DFT results

Crystal & Functional & Remark & Result \\
\hline
bcc W(110) grown on SrIn$_2$P$_2$(0001) & r²SCAN+rVV10 & this method failed a lab check: work of separation & W$_{sep}$ 2.44 J/m2 \\
MgIn$_2$S$_4$(100) grown on BaSe(100) & r²SCAN+rVV10 & - & W$_{sep}$ 0.450 J/m2; shortest distance across the interface 2.63 Å; dipole-induced potential shift at the interface 1.94 eV \\
Cs$_2$S(001) grown on perovskite CaSnO$_3$(010) & r²SCAN+rVV10 & - & W$_{sep}$ 0.796 J/m2; shortest distance across the interface 2.56 Å; dipole-induced potential shift at the interface -2.12 eV \\
Ta-ended Ta$_2$N(0001) covered by Ag(111) & r²SCAN+rVV10 & - & W$_{sep}$ 3.24 J/m2; adhesion work (no more than twice the surface energy of the metal) 2.48 J/m2; contact angle 0 degrees; separation between the metal and substrate slabs 2.39 Å \\
Mo(100) grown on ZnF$_2$(100) & r²SCAN+rVV10 & this method failed a lab check: work of separation & W$_{sep}$ 1.95 J/m2 \\
orthorhombic BaTiO$_3$(010) grown on LaRhO$_3$(001) & r²SCAN+rVV10 & - & W$_{sep}$ 3.00 J/m2; shortest distance across the interface 2.04 Å; dipole-induced potential shift at the interface -0.162 eV \\
cubic CdS(110) grown on ScAl$_3$N$_4$(010) [wurtzite (11-20)] & r²SCAN+rVV10 & - & W$_{sep}$ 1.00 J/m2; shortest distance across the interface 2.20 Å; dipole-induced potential shift at the interface 1.03 eV \\
K$_3$Sb(0001) grown on InP(110) & r²SCAN+rVV10 & - & W$_{sep}$ 0.395 J/m2; shortest distance across the interface 2.91 Å; dipole-induced potential shift at the interface -2.08 eV \\
ScAl$_3$(100) grown on NiS(11$\bar{2}$0) & r²SCAN+rVV10 & - & W$_{sep}$ 2.78 J/m2; shortest distance across the interface 2.32 Å; ΔΦ (film relative to the substrate) -1.83 eV \\
CdCN$_2$(01$\bar{1}$2) grown on GaP(100) & r²SCAN+rVV10 & - & W$_{sep}$ 0.807 J/m2; shortest distance across the interface 2.02 Å; dipole-induced potential shift at the interface -0.811 eV \\
P63/mmc MnTe(0001) on Pnma BaCu2S2(101) & r²SCAN+rVV10 & - & W$_{sep}$ 1.26 J/m2; shortest distance across the interface 2.40 Å; dipole-induced potential shift at the interface 1.27 eV \\
YZn(100) grown on BaCO$_3$(001), lattice match 2 & r²SCAN+rVV10 & this method failed a lab check: work of separation & W$_{sep}$ 0.530 J/m2 \\